First-principles data

compound; case; method; remark; result
a-InGaZnO4 at a low density of 5.53 g/cm³; "In atom (with a share of the trapped electrons; neighbours O at 2.13, 2.15, 2.19 and 2.35 Å; nearest metal In at 3.10 Å; 1.92 Å from the defect) at an O vacancy (charge 0; the missing O was bonded to 2 In and 2 Zn; nearest metals In at 1.6 Å, In at 1.9 Å, Zn at 2.4 Å, Zn at 3.1 Å and Ga at 3.6 Å)"; HSE06 ΔSCF on r2SCAN geometries; "not checked against measurements; a learned potential made the glass"; In 3d BE shift vs. mean In BE of the defect-free film -0.22 eV
amorphous phase of In-Ga-Zn-O with 2:1:1 cation stoichiometry; "In atom (neighbours O at 2.08, 2.17, 2.23 and 2.24 Å; H at 1.87 Å; nearest metal Zn at 3.32 Å; 1.87 Å from the defect) at an O vacancy holding one H (charge +1; as H on metal; the missing O was bonded to 2 In and 1 Ga; nearest metals In at 2.1 Å, In at 2.4 Å, Zn at 2.6 Å, Ga at 2.7 Å and Zn at 3.1 Å)"; LAK ΔSCF on r2SCAN geometries; "not checked against measurements; a learned potential made the glass; without the cell's charged background, about 0.2 eV higher per unit of positive charge"; In 3d BE shift vs. mean In BE of the defect-free film 0.34 eV
amorphous Al2O3 on amorphous InGaZnO4; "In atom (bonded to 5 O at 2.00 to 2.43 Å; 2.1 Å from the defect's centre; 1.1 Å into the amorphous InGaZnO4 from the interface) at an O vacancy (charge +2; 0.4 Å into the amorphous Al2O3 from the interface) in a stack"; HSE06 ΔSCF; "atoms' shifts narrowly missed their lab check; one small model of the interface; includes a wider rearrangement of the stack; atoms move off their sites"; In 3d CLS vs. the same atom with the defect absent 0.00 eV
amorphous phase of In-Ga-Zn-O with 4:2:3 cation stoichiometry; "In atom (with a share of the trapped electrons; neighbours O at 2.08, 2.13, 2.23 and 2.52 Å; nearest metal Ga at 2.69 Å; 1.69 Å from the defect) at an O vacancy (charge 0; the missing O was bonded to 1 In, 1 Ga and 1 Zn; nearest metals Ga at 1.5 Å, In at 1.7 Å, Zn at 2.3 Å, In at 3.2 Å and Zn at 3.4 Å)"; r2SCAN ΔSCF; "not checked against measurements; a learned potential made the glass"; In 3d BE shift vs. mean In BE of the defect-free film -0.02 eV